Simulation summary

Calculations on the band of the O-H stretch of hydrogen-bonded OH bonded to Ga and In (the higher in wavenumber of 2 such; one mode per cell) at the reacting site after the step O-H* + WF6 → O-WF5* + HF on amorphous InGaZnO4 slab bearing 6.9 OH per square nanometer of surface (computational cell 1.2 nm² in area) with GGA-PBEsol (remark: not checked against measurements; one small patch, and a learned potential made the glass; the product may have lower forms) yield an infrared intensity I⊥ (per cell, field perpendicular to the surface plane) of 29 km/mol. Calculations on the gas-phase reaction RuCl4 + HBr → RuBrCl3 + HCl with ωB97X-D3(BJ) yield a H-Cl bond length in the second product (bond formed by the reaction) of 1.28 angstrom and a Mayer bond order of the second product's new hydrogen–chlorine bond of 0.99. With r²SCAN, we obtain for an In atom (with a share of the trapped electrons; neighbours O at 2.15, 2.15, 2.23, 2.25 and 2.33 Å; nearest metal In at 3.07 Å; 2.63 Å from the defect) at interstitial H (charge -1; as a hydroxyl; nearest metals In at 2.6 Å, In at 2.6 Å, Ga at 2.8 Å, Ga at 2.9 Å and In at 2.9 Å) in amorphous In-Ga oxide (In:Ga = 2:1) (remark: such values missed their lab check, which had only other elements; a learned potential made the glass; it may ionize in a larger cell; metals trap two of the electrons, and in HSE06 such forms are almost never as stable as charge +1; includes a lasting rearrangement of the glass) a ¹¹⁵In quadrupolar coupling constant C_Q of 140 MHz and a η (EFG) of 0.44. Calculations on subsurface interstitial F under the Si/Ti-terminated TiSi(210) surface (axes b < c < a, the most weakly bound atom of an adsorbed layer of 10.3 F atoms/nm² (10 per cell), with the others left on the surface, most stable site up to 2.15 Å deep) with rev-vdW-DF2 (remark: metastable, as a structure with a displaced host atom lies over 1 eV lower) yield a perpendicular height of fluorine measured from the outermost atoms of the clean surface of -1.64 angstrom, a r(F–nearest Ti) of 2.09 angstrom, a r(F–nearest Si) of 2.38 angstrom, a r(F···F) to the closest other F in the layer of 3.77 angstrom and a partial charge on F from Bader analysis of -0.88 e.